MgZnHfO4 (space group #74), substitutional P on the O site (P_{O}) (next to 2 Hf, 1 Mg and 1 Zn), 1 in every 16 substituted by TASK -> total magnetization of the cell 0.991 μ_B, max. atomic spin moment ms 0.373 μ_B
2H-BaNiO3, substitutional W on the Ni site (W_{Ni}), 1 in every 6 substituted by r²SCAN+rVV10 -> total magnetization of the cell 2 μ_B, max. atomic spin moment ms 0.780 μ_B
Cu2ZnGeS2Te2 (space group #5), substitutional Br on the S site (Br_{S}), 1 in every 8 substituted by DFT-PBEsol (remark: doubtful: the moment doesn't fit the electron count, so bands are partly filled on this k-mesh) -> total magnetization of the cell 0.661 μ_B, max. atomic spin moment ms 0.089 μ_B
SrHgO2 (space group #166), substitutional Ag on the Hg site (Ag_{Hg}), 1 in every 7 substituted by DFT-r2SCAN -> total magnetization of the cell 1 μ_B, max. atomic spin moment ms 0.297 μ_B
FeSi2 (space group #64), substitutional Ag on the Fe site (Ag_{Fe}) (site 2 of 2), 1 in every 8 substituted by DFT-r2SCAN -> total magnetization of the cell 3 μ_B, max. atomic spin moment ms 0.882 μ_B
tetradymite-type Sb2SeTe2 (space group R-3m), Ti substituting for Sb, 1 in 14 by DFT (LDA) (remark: doubtful: the moment doesn't fit the electron count, so bands are partly filled on this k-mesh) -> total magnetization of the cell 0.739 μ_B, max. atomic spin moment ms 0.489 μ_B
Ga3AlN4 (space group P3m1), C substituting for N (site 8 of 8), 4.17% C by DFT (LDA) (remark: doubtful: the moment doesn't fit the electron count, so bands are partly filled on this k-mesh) -> total magnetization of the cell 0.813 μ_B, max. atomic spin moment ms 0.138 μ_B
3R-CuGaO2, substitutional Zr on the Cu site (Zr_{Cu}), Zr doping level: 14.3% by SCAN+rVV10 (remark: doubtful: the moment doesn't fit the electron count, so bands are partly filled on this k-mesh) -> total magnetization of the cell 2.53 μ_B, max. atomic spin moment ms 0.949 μ_B
Cd6SSe3Te2 (space group #6), substitutional Sb on the Te site (Sb_{Te}) (site 1 of 2), 1 in every 8 substituted by DFT-PBEsol (remark: doubtful) -> total magnetization of the cell 0.164 μ_B, max. atomic spin moment ms 0.034 μ_B
TeSe5 (space group #5), neutral Te vacancy (V_{Te}), periodic cell with 36 atoms by vdW-DF-cx (remark: doubtful) -> total magnetization of the cell 0.127 μ_B, max. atomic spin moment ms 0.034 μ_B
K2LiAlH6 (space group #225), neutral H vacancy (V_{H}), periodic cell with 40 atoms by DFT-r2SCAN -> total magnetization of the cell 0.999 μ_B, max. atomic spin moment ms 0.072 μ_B
Mn3Sn2S2 (space group R-3m), neutral Mn vacancy, 28-atom cell by DFT (LDA) (remark: doubtful: the moment doesn't fit the electron count, so bands are partly filled on this k-mesh) -> total magnetization of the cell 21.12 μ_B, max. atomic spin moment ms 2.274 μ_B
CaSnO3 (space group #148), substitutional Ga on the Sn site (Ga_{Sn}), Ga doping level: 12.5% by SCAN+rVV10 -> total magnetization of the cell 1 μ_B, max. atomic spin moment ms 0.107 μ_B
MgLaNO (space group #29), substitutional Sb on the Mg site (Sb_{Mg}), 1 in every 8 substituted by r²SCAN+D3(BJ) -> total magnetization of the cell 1 μ_B, max. atomic spin moment ms 0.068 μ_B
Cu2HgSiSe4 (space group Pmn21), Nb substituting for Si, 1 in 4 by DFT-PBEsol -> total magnetization of the cell 0.926 μ_B, max. atomic spin moment ms 0.428 μ_B
zircon LuVO4, substitutional Br on the O site (Br_{O}), 1 in every 24 substituted by DFT-r2SCAN -> total magnetization of the cell 1 μ_B, max. atomic spin moment ms 0.742 μ_B